Crystal, Space group, Theory, Hf 5d partial density of states at the Fermi level per eV per Hf atom, Nb 4d partial density of states at the Fermi level per eV per Nb atom, Ge 4s partial density of states at the Fermi level per eV per Ge atom, Ge 4p partial density of states at the Fermi level per eV per Ge atom
NbHf2Ge, "P4/mmm, no. 123", r²SCAN, 0.76, 0.95, 0.016, 0.28